Computed values

Compound & Space group & Case & experimental value & Method & Result \\
\hline
tetragonal LaCr$_4$Al$_8$ & I4/mmm & - & - & r2SCAN meta-GGA & K$_0$ 93 GPa \\
double perovskite Ba$_2$CdTeO$_6$ & - & - & - & r²SCAN+rVV10 & E$_f$ -2.25 eV/atom \\
monoclinic La$_4$YTe$_7$ & Cm & (101) surface plane & - & r²SCAN+rVV10 & surface energy 0.56 J/m² \\
orthorhombic dibarium silicate & - & - & - & r2SCAN meta-GGA & STH level depth 1.95 eV; STH binding energy 0.72 eV; O-centered hole polaron level depth 1.95 eV \\
orthorhombic BaSi$_6$ON$_8$ & Imm2 & - & - & r2SCAN meta-GGA & K$_0$ 180 GPa \\
orthorhombic Fe$_5$Zn$_3$ & Cmmm & - & - & r2SCAN meta-GGA & area-weighted mean surface energy from the Wulff construction 1.895 J/m²; area fraction of the dominant facet family in the Wulff shape 36 %; particle flatness (Wulff model) 1.02; elongation of the equilibrium crystal shape 1.02; equilibrium crystal shape (ECS) sphericity Ψ 0.95; nanoparticle formation energy (size 5 nm) 0.187 eV/atom \\
La3Pd4 & R-3 & (14-50) surface & - & GGA-PBEsol & workfunction 3.13 eV \\
tetragonal Ba$_3$VO$_5$ & I4/mcm & - & - & Slack's formula on r²SCAN+U's elastic constants & lattice thermal conductivity estimated with the Slack equation at room temperature 2.3 W/(m K) \\
hexagonal ZrMn$_6$GaSn$_5$ & P-6m2 & - & - & r2SCAN meta-GGA & crystal density 7.63 g/cm3; energy relative to competing phases 18 meV per atom; E$_{coh}$ 3.56 eV/atom; density of states at the Fermi energy 0.57 per eV per atom \\
orthorhombic discandium trisulfide & Fddd & - & density 2.89 g/cm³ (Sc2S3 type, orthorhombic, 298 K), cohesive energy 5.71 eV per atom (heats of formation) & r2SCAN meta-GGA & crystal density 2.89 g/cm3; energy relative to competing phases -126 meV per atom; E$_{coh}$ 5.58 eV/atom \\
tetragonal Zr$_4$CoCu & I422 & (100) surface plane & - & r2SCAN meta-GGA & workfunction 3.68 eV \\
cubic IrBe$_4$Al & F-43m & - & - & r²SCAN+rVV10 & modulus of elasticity in shear 185 GPa; elastic modulus 422 GPa \\